{"compound": "TiMoRu2", "space_group": "P4/mmm", "method": "PET-OMat-S (machine-learned potential)", "isotropic shear modulus μ (Hill approximation) [GPa]": 105.9, "aggregate Young's modulus Y (VRH) [GPa]": 276.3, "c11 [GPa]": 394.7, "c12 [GPa]": 134.9, "c13 [GPa]": 182.9, "c33 [GPa]": 336.9}